Calculated properties

We ran r²SCAN+rVV10 on parallel bilayer GaS sliding from the AbbA BccB to the AbbA CaaC configuration (atomic planes listed from the bottom, A/B/C for anions and a/b/c for cations) (remark: not checked against measurements) and found that its 2D elastic constant C12 of one layer is 22.9 N/m.